Simulation summary

A two-dimensional crystal of germanium(II) selenide (parallel bilayer, Ge-on-Ge stacking) was studied in PBE+SOC (remark: doubtful), where its ionization energy equals 5.5 eV.
BaSrPt2As2 [P-6m2] (superlattice, 2/2 stacking) was studied in LDA (remark: doubtful: differences from other cells or methods may come from unequal k-meshes, smearings or other settings), where its density of states within about 0.4 eV of the Fermi level equals 0.564 states/eV per atom.
AgCuNiSn [Pm] (superlattice, 2/2 stacking) was studied in MACE-MPA-0 (machine-learned potential), where its bulk modulus equals 99 GPa.
Within PBE, Zr2NiPtGe2 [P-4m2] (superlattice, 3/3 stacking) (remark: doubtful: it includes the strain energy of another functional's geometry) is found to have an energy of formation of -0.8 eV/atom.
Within PBE, Sn4TeSSe2 [P4/mmm] (superlattice, 2/2 stacking) is found to have an energy of formation of -0.4 eV/atom.
LaScAl2O6 [P4/mmm] (1 + 1 superlattice) was studied in SevenNet-l3i5 (machine-learned potential), where its volume equals 10 Å³/atom.
Within PBE, Ni6GaGe [P4/mmm] (superlattice, 1/1 stacking) is found to have a largest spin moment on one atom of 0.203 μB.
B4AsPSb2 [R3m] (1 + 1 superlattice) was studied in LDA, where its mean electron mass equals 0.32 m_e.
Within optB88-vdW, Ge2TeS3 [C2] is found to have a mean electron mass of 0.88 m_e.
A two-dimensional crystal of zirconium disulphide was studied in LDA (VWN), where its computed smallest direct gap equals 1.568 eV.
Within r2SCAN+D3(BJ), a sheet of GaS (two layers, parallel, S over Ga) is found to have an ionization energy of 6.2 eV.
Within optB88-vdW, SrS2 [I4/mmm] is found to have a hole mass (harmonic mean over directions) of 0.845 m_e.